monoclinic GeSi2O6 (No. 5) by HSE06 => volume 13.3 Å³ per atom
triclinic PdIn14Ge6S28 (No. 2), (0 1 1) facet by r2SCAN (remark: may be polar) => specific surface energy 0.19 J/m^2
triclinic V14Mo14O76Te (No. 1) by HSE06 => computed direct band gap 1.51 eV, computed Eg^SOC 1.49 eV
triclinic sodium manganese tungsten oxide NaMnW2O8 (No. 2) by r2SCAN => computed VBM–CBM gap 1.48 eV
HfTiN (Pmn21), (011) surface by r2SCAN => specific surface energy 2.42 J/m^2
rhombohedral RbSbO3 (No. 148), (0001) facet by r2SCAN+rVV10 => specific surface energy 0.30 J/m^2
rhombohedral intermetallic RePt3 (No. 166), (0001) facet, sites: 2 by the study of adsorption in the RPA (on RPBE's orbitals and structures) => E_top − E_other for CO (RPA, most favorable other site) -0.02 eV
hexagonal rubidium zinc phosphide RbZnP (No. 194), (11-23) facet by r2SCAN => specific surface energy 0.44 J/m^2
layered lithium chromium oxide (No. 166), (0001) facet by r2SCAN => valence band maximum below the vacuum level 2.32 eV
Na5Cu5O6F2 (P21/m) by r2SCAN => bulk modulus B0 60 GPa
D023 Pd3Tl, (1 1 6) facet by r2SCAN => electron work function 4.59 eV
trigonal lutetium oxysulfide (Lu2O2S) (No. 164), (01-11) facet by r2SCAN => valence band maximum below the vacuum level 5.48 eV